Calculated properties

At the r2SCAN, against HSE06's band edges level, the N_O defect in monazite-type YPO4 shows a defect's donor level, below the conduction-band bottom of 5.88 eV, a defect's deepest level, from the nearer band edge of 2.77 eV, a defect's acceptor level, above the valence-band top of 2.77 eV, a defect's classical barrier to capture of 2.07 eV and a peak energy of the acceptor's emission of 3.43 eV. According to HSE06, Na3V(SO4)3 (R-3) has a calculated band gap of 3.13 eV. According to r2SCAN+rVV10, KLa3TeSe2 (P4/nmm) has a calculated band gap of 0.00 eV. According to r2SCAN, the hafnium gallium lead nitride Hf4GaPb2N2 (P6_3/mmc) has a net magnetic moment of 0.00 μB per atom.